DFT results

Within GGA-PBEsol, NiCuAl2 intermetallic [P4/mmm] is found to have an elastic Debye temperature of 492.0 K. Within GGA-PBE, infinite-layer SrCuO2 [P4/mmm] is found to have an elastic Debye temperature of 477.1 K.